Q: What does N12-SX give for tellurium replacing sulfur (next to 2 Hf and 1 Zr) in a sheet of Hf3ZrS8 (substitution level 1/24)?
A: The calculated widest gap in the density of states around E_F is 1.840 eV and the calculated electronic gap between occupied and empty levels is 1.840 eV.

Q: What does PET-OMat-S (machine-learned potential) give for Pb5SnSe4S2 [P2/m, #10]?
A: The modulus of rigidity (Hill average) is 23.68 GPa, the Hill Young's modulus E_H is 61.01 GPa, the ω_max(Γ) of the simulation cell is 184.3 cm⁻¹, the E_mix (ref. Pb5SnS6 and Pb5SnSe6, both P2/m) is 10.05 meV/atom, the VRH Poisson's ratio is 0.288 and the polycrystalline longitudinal sound velocity is 3.281 km s⁻¹.

Q: What does r2SCAN give for the (100) facet of Ti2Se [C2/m, #12] (slab thickness = 20.6 Å)?
A: The density of states within about 0.2 eV of the Fermi energy is 0.890 states/eV per atom.

Q: What does r2SCAN give for the (10-10) facet of SrTe [P6_3/mmc, #194] (slab thickness = 11.9 Å)?
A: The VBM depth below vacuum is 5.4 eV.

Task: estimate the HSE06 result for the (001) facet of ScIrGa2 [P2_1/m, #11] (slab thickness = 9.6 Å).
Answer: work function φ 3.4 eV

Q: What does r²SCAN+SOC give for the (110) surface of TaCu2Al [P4/mmm] (10.1 Å film)?
A: The work function φ is 4.4 eV.

Q: What does LDA give for the (100) surface of ScAlGe [P4/nmm] (11.6 Å film)?
A: The work function φ is 3.9 eV.

Task: estimate the r2SCAN result for CaAuSb [P63mc].
Answer: C33 42.31 GPa, C44 26.58 GPa, VRH Poisson's ratio 0.257, polycrystalline longitudinal sound velocity 3.362 km s⁻¹, transverse acoustic velocity v_T in polycrystalline form 1.923 km s⁻¹ and Debye temperature (elastic) 216.8 K

Task: estimate the r2SCAN result for Cd5SSeTe3 [Cm, #8].
Answer: formation energy -0.6 eV/atom

Q: What does PET-MAD-S 1.6 (machine-learned potential) give for Zr3InC [C2/m, #12] (remark: without LO-TO splitting)?
A: The highest optical phonon frequency at Γ is 557 cm⁻¹.

Task: estimate the PBEsol result for the (010) facet of Pb4SSeTe2 [C2/m, #12] (slab thickness = 4.4 Å).
Answer: VBM depth below vacuum 4.8 eV

Task: estimate the LDA result for a neutral Al vacancy in TiCoAl2 [P4/mmm] (32-atom cell, from the pure elements) (remark: doubtful: it includes the strain energy of another functional's geometry).
Answer: formation energy E_f 3.5 eV

Q: What does HISS give for the (100) facet of BaCuCrAs2 [I-4m2, #119] (slab thickness = 8.1 Å)?
A: The work function φ is 3.9 eV.

Task: estimate the GAM result for titanium replacing indium (site 2 of 2) in In3Te4 [R-3m, #166] (substitution level 1/12) (remark: doubtful: it includes the strain energy of another functional's geometry).
Answer: substitution energy E_sub 0.0 eV

Task: estimate the HSE06 result for a thin film exposing the (010) face of Nb2C (approximately 8 Å thick, with Zr on the outermost Nb sites).
Answer: calculated E_gap 0.0 eV

Q: What does r2SCAN give for the (010) facet of Ru3Ga2Al [Cmmm, #65] (slab thickness = 19.0 Å)?
A: The surface energy σ is 1.9 J/m^2.

Task: estimate the r2SCAN result for the (100) surface of Cd4FeOSe4 [I-4] (18.1 Å film).
Answer: calculated E_gap 0.0 eV

Task: estimate the r2SCAN result for Zr3Fe2CoGa3 [P-6, #174].
Answer: density of states within about 0.4 eV of the Fermi energy 0.778 states/eV per atom and E_mix (ref. ZrCoGa and ZrFeGa, both P-62m) -1.474 meV/atom

Q: What does r²SCAN+rVV10 give for a neutral aluminum-site vacancy (next to 8 Co) in Co3NiAl4 [P4/mmm, #123] (pure-element reservoirs, 32-atom supercell)?
A: The formation energy E_f is 3.9 eV.

Q: What does r2SCAN give for a thin film exposing the (010) face of Pd6Cu5Ge (thickness: approx. 13 Å, indexing: ordered cell, substitution: Ag for outermost Cu) (remark: doubtful)?
A: The density of states within about 0.2 eV of the Fermi energy is 0.241 states/eV per atom.

Task: estimate the r2SCAN result for vanadium replacing titanium in orthorhombic CaTiO3 (substitution level 1/8).
Answer: substitution energy E_sub 2.3 eV

Q: What does r²SCAN+D3(BJ)-ATM give for the (100) surface of K3OBr [P4/mbm] (18.2 Å film)?
A: The VBM depth below vacuum is 1.5 eV.

Q: What does r²SCAN+SOC give for BaZnSn [P63/mmc]?
A: The density of states within about 0.4 eV of the Fermi energy is 0.279 states/eV per atom.

Q: What does r²SCAN+SOC give for In3Ga2P4Sb [R3m]?
A: The calculated E_gap is 0.0 eV.

Q: What does HSE06 give for the (100) facet of SrFeCoSi2 [I-4m2, #119] (slab thickness = 7.9 Å)?
A: The magnetization M is 0.6 Bohr magnetons per atom.

Q: What does HSE06 give for Ca6Si2O [P2_1/c, #14]?
A: The calculated widest gap in the density of states around E_F is 0.782 eV and the calculated electronic gap between occupied and empty levels is 0.782 eV.

Task: estimate the HSE06 result for the (001) surface of NiCu2Sn4 [C2/m] (5.1 Å film) (remark: doubtful).
Answer: density of states within about 0.2 eV of the Fermi energy 0.245 states/eV per atom

Task: estimate the HISS result for a thin film exposing the (100) face of Na3H2I (thickness: approx. 9 Å, indexing: ordered cell, substitution: Rb for outermost Na).
Answer: calculated E_gap 3.9 eV

Q: What does HISS give for the (100) facet of TlNbOF4 [C2, #5] (slab thickness = 4.6 Å)?
A: The VBM depth below vacuum is 9.8 eV.

Q: What does PBEsol+DMFT give for TiNbCo5Al [P4/mmm, #123]?
A: The largest persistent d-electron local moment in the paramagnet is 0.426 Bohr magnetons and the instantaneous d-shell moment (maximum over sites) is 1.737 Bohr magnetons.

Task: estimate the HSE06 result for the (100) surface of Co2PtPd [P4/nmm] (8.0 Å film).
Answer: work function φ 4.7 eV

Q: What does PBEsol give for the (110) facet of FeCoNi4 [Pmm2, #25] (slab thickness = 8.0 Å)?
A: The density of states within about 0.2 eV of the Fermi energy is 1.088 states/eV per atom, the spin polarization near the Fermi level is -74.99 % and the largest atomic spin magnetic moment is 2.854 Bohr magnetons.